Mo$_2$Se$_3$Te in Cm by optB88-vdW (remark: doubtful: it includes the strain energy of another functional's geometry) -> energy relative to the Pm order 24.38 meV/atom
InBiSb$_2$S$_3$Te$_3$ in Cm, Cm order with 100% unlike pairs by r2SCAN (remark: doubtful: it includes the strain energy of another functional's geometry) -> energy relative to the Pm order -8.878 meV/atom
Na2Sb2SeS3 in R-3m by HSE06 (remark: doubtful: the cell's symmetry or starting geometry may have kept it from a lower structure) -> energy relative to the Pm order 11.40 meV/atom
MoW$_3$Te$_8$ in Cm by optB88-vdW (remark: doubtful: it includes the strain energy of another functional's geometry) -> energy relative to the Pm order -1.056 meV/atom
HfWO$_5$ in C2/m, Cm order with 86% unlike pairs by PBEsol -> energy relative to the Pm order -76.49 meV/atom
MgZnO$_2$ in Cm by r2SCAN -> energy relative to the Pm order 0.824 meV/atom
BaSrH2Br4 in P1, P1 order with 58% unlike pairs by PBEsol -> energy relative to the Pm order 5.010 meV/atom
VMo$_3$B$_4$ in Cmc2$_1$, Cmc21 order with 50% unlike pairs by r²SCAN-L (remark: doubtful: it includes the strain energy of another functional's geometry) -> energy relative to the Pm order 4.413 meV/atom
Al3GaN3P in Cm by PBEsol -> energy relative to the Pm order -1.984 meV/atom
Ba$_2$Zn$_2$Se$_3$S in P1 by PBEsol -> energy relative to the Pm order 1.416 meV/atom, hole mass (harmonic mean over directions) 0.727 m_e
AlInGa2PSb3 in #1, P1 order with 83% unlike pairs by r2SCAN -> energy relative to the Pm order -4.452 meV/atom
Ba$_2$SrCaSe$_3$S in C2/m, C2/m order with 50% unlike pairs by HSE06 -> energy relative to the Pm order 8.799 meV/atom
In$_4$TeS$_3$ in P2$_1$ by vdW-DF-C09 (remark: doubtful: it includes the strain energy of another functional's geometry) -> energy relative to the Pm order 2.961 meV/atom
NbPtAg$_3$Pd in C2/m by HSE06 (remark: doubtful: it includes the strain energy of another functional's geometry) -> energy relative to the Pm order 12.22 meV/atom
TlInSn$_2$Bi$_2$ in P1 by HSE06 (remark: doubtful: it includes the strain energy of another functional's geometry) -> energy relative to the Pm order -3.632 meV/atom
NaLa$_2$TlSe$_3$S in P1 by vdW-DF2 (remark: doubtful: it includes the strain energy of another functional's geometry) -> energy relative to the Pm order 5.416 meV/atom